Task: estimate the r²SCAN+rVV10 result for tetragonal molybdenum dioxide (100) deposited on silver indium telluride (110) (remark: this method failed a lab check: work of separation).
Answer: work of separation 0.172 J/m2

Q: What does r²SCAN+rVV10 give for F-43m BeTe(110) on P-3m1 CaMg2As2(10-11)?
A: The work of separation is 0.271 J/m2, the minimum atom–atom distance between film and substrate is 2.36 Å and the dipole potential step across the interface is 0.335 eV.

Q: What does r²SCAN+rVV10 give for tantalum nitride (10-10) (P-62m) deposited on zinc silicon nitride (120), fit 2?
A: The minimum atom–atom distance between film and substrate is 1.75 Å and the dipole potential step across the interface is -0.0647 eV.

Task: estimate the HSE06+SOC result for a germanium/Si1−xGex (x = 0.53125) heterostructure, coherently strained to (001)-oriented Ge.
Answer: conduction band offset E_c(second layer) − E_c(first layer) -0.305 eV, valence band offset E_v(first layer) − E_v(second layer) 0.270 eV, calculated E_g(first layer) 0.716 eV and calculated E_g(second layer) 0.681 eV

Task: estimate the r²SCAN result for C14 WBe2 in P6_3/mmc, #194.
Answer: average volume per atom 10.4 A^3/atom

Q: What does r²SCAN+rVV10 with HSE06 band edges give for a film of Rb2HgO2 (001) on germanium (110), fit 4?
A: The valence band offset E_v(film) − E_v(substrate) is -0.864 eV and the conduction band offset E_c(film) − E_c(substrate) is 1.86 eV.

Task: estimate the r²SCAN+rVV10 result for gallium phosphide (110) deposited on cubic lanthanum aluminate (110).
Answer: work of separation 1.57 J/m2, minimum atom–atom distance between film and substrate 1.96 Å and dipole potential step across the interface 1.70 eV

Task: estimate the r²SCAN+rVV10 result for I-42m Cu2HgSiTe4(001) on P4/nmm AcOBr(001).
Answer: work of separation 0.377 J/m2, minimum atom–atom distance between film and substrate 2.78 Å and dipole potential step across the interface 0.0598 eV

Q: What does HSE give for Cd2SnGeN4 in I-4, #82?
A: The calculated smallest valence-to-conduction band separation at the same k-point is 1.24 eV and the calculated band gap with SOC is 1.24 eV.

Task: estimate the r²SCAN+rVV10 with HSE06 band edges result for Fm-3m RbCl(100) on Fd-3m Si(111).
Answer: valence band offset E_v(film) − E_v(substrate) -3.54 eV and conduction band offset E_c(film) − E_c(substrate) 1.64 eV

Task: estimate the r²SCAN+rVV10 with HSE06 band edges result for a film of magnesium fluoride (101) on ZnPdF6 (11-20).
Answer: valence band offset E_v(film) − E_v(substrate) -0.0684 eV and conduction band offset E_c(film) − E_c(substrate) 5.66 eV

Q: What does r²SCAN+rVV10 give for Fm-3m KH(100) on P-43m Cu3NbS4(110), fit 3?
A: The minimum atom–atom distance between film and substrate is 1.52 Å.

Q: What does r²SCAN+rVV10 with HSE06 band edges give for a film of beryllium oxide (10-10) on aluminum nitride (10-10)?
A: The valence band offset E_v(film) − E_v(substrate) is -1.86 eV and the conduction band offset E_c(film) − E_c(substrate) is 2.09 eV.

Q: What does r²SCAN+rVV10 give for RuAl(110) on W2C(101) (ζ-Fe2N structure)?
A: The work of separation is 4.07 J/m2, the work of adhesion (capped at twice the metal surface energy) is 4.07 J/m2, the contact angle is 59.6 deg and the interface distance d_int is 1.94 Å.

Q: What does r²SCAN+rVV10 with HSE06 band edges give for a film of sodium bromide (110) on cesium germanium iodide (11-20)?
A: The valence band offset E_v(film) − E_v(substrate) is -1.76 eV and the conduction band offset E_c(film) − E_c(substrate) is 2.51 eV.

Q: What does r²SCAN+rVV10 give for body-centered cubic tungsten (111) deposited on discandium carbide (0001)?
A: The minimum atom–atom distance between film and substrate is 2.36 Å and the contact potential is 0.0707 eV.

Q: What does r²SCAN+rVV10 give for silicon (100) deposited on strontium metaniobate (010), fit 2?
A: The work of separation is 1.58 J/m2, the minimum atom–atom distance between film and substrate is 1.67 Å and the dipole potential step across the interface is 0.985 eV.

Task: estimate the r²SCAN result for Zr13Be4B22 in P-6.
Answer: mass per unit volume 5.82 g cm⁻³, formation energy ΔE_cp relative to the most competing phases 5 meV/atom, E_coh 6.73 eV atom⁻¹ and DOS at the Fermi level 0.20 per eV per atom

Q: What does r²SCAN+rVV10 give for silver (111) deposited on CaSnF6 (01-12)?
A: The minimum atom–atom distance between film and substrate is 2.54 Å and the dipole potential step across the interface is -0.253 eV.

Task: estimate the r²SCAN+rVV10 result for hexagonal cobalt (0001) deposited on vanadium pentoxide (001).
Answer: minimum atom–atom distance between film and substrate 1.87 Å and dipole potential step across the interface -2.06 eV

Q: What does HSE06+SOC give for an indium arsenide/In0.3125Al0.6875As0.375Sb0.625 heterostructure, coherently strained to (001)-oriented InP?
A: The conduction band offset E_c(second layer) − E_c(first layer) is 1.16 eV, the calculated E_g(first layer) is 0.319 eV and the calculated E_g(second layer) is 1.17 eV.

Q: What does r²SCAN+rVV10 give for lead chlorofluoride (001) deposited on gallium arsenide (100)?
A: The work of separation is 0.495 J/m2, the minimum atom–atom distance between film and substrate is 2.81 Å and the dipole potential step across the interface is -0.179 eV.

Q: What does r²SCAN+rVV10 give for Fm-3m NaF(100) on P21/m Zn3Mo2O9(101), fit 2?
A: The work of separation is 0.461 J/m2, the minimum atom–atom distance between film and substrate is 1.99 Å and the dipole potential step across the interface is -1.05 eV.

Task: estimate the r²SCAN+rVV10 result for lanthanum oxybromide (001) deposited on AlInP2 (100) [zincblende (110)].
Answer: work of separation 0.186 J/m2, minimum atom–atom distance between film and substrate 3.41 Å and dipole potential step across the interface -0.236 eV

Q: What does HSE06 with spin-orbit coupling where it matters, over all directions give for PbHg3CdZn4Sn3O16 in P1, #1?
A: The electron effective mass is 0.21 mₑ.

Task: estimate the r²SCAN result for the Ca3Pt/a-Al2O3 interface (remark: a learned potential made the glass; this method failed a lab check: effective work function on HfO₂).
Answer: effective work function (EWF) 3.28 eV

Q: What does r²SCAN+rVV10 give for magnesium oxide (100) deposited on ScNiBi (110)?
A: The work of separation is 0.767 J/m2, the minimum atom–atom distance between film and substrate is 2.24 Å and the dipole potential step across the interface is -1.71 eV.

Task: estimate the r²SCAN result for LiHf3Re2 in P-3m1.
Answer: formation energy per atom -0.22 eV atom⁻¹

Task: estimate the r²SCAN with HSE06 band edges result for CoSi on BeTe(001) (remark: this method failed a lab check: a barrier's change between two contacts on one III–V crystal; this method failed a lab check: a barrier's change between two nitrides or other such compounds on Si or Ge).
Answer: φ_Bn 2.09 eV and φ_Bp 0.322 eV

Q: What does r²SCAN give for Y3Au on amorphous ZrO2 (remark: a learned potential made the glass; this method failed a lab check: effective work function on HfO₂)?
A: The effective work function (EWF) is 3.60 eV.

Task: estimate the HSE06+SOC result for a GaP1−xSbx (x = 0.625)/AlAs1−xPx (x = 0.5) heterostructure, coherently strained to (001)-oriented GaAs.
Answer: conduction band offset E_c(second layer) − E_c(first layer) -0.408 eV, valence band offset E_v(first layer) − E_v(second layer) 1.41 eV, calculated E_g(first layer) 0.919 eV and calculated E_g(second layer) 1.92 eV

Q: What does HSE06+SOC give for an In0.625Al0.0625Ga0.3125As/AlAs1−xSbx (x = 0.25) heterostructure, coherently strained to (001)-oriented InP?
A: The conduction band offset E_c(second layer) − E_c(first layer) is 0.710 eV, the valence band offset E_v(first layer) − E_v(second layer) is 0.160 eV, the calculated E_g(first layer) is 0.630 eV and the calculated E_g(second layer) is 1.50 eV.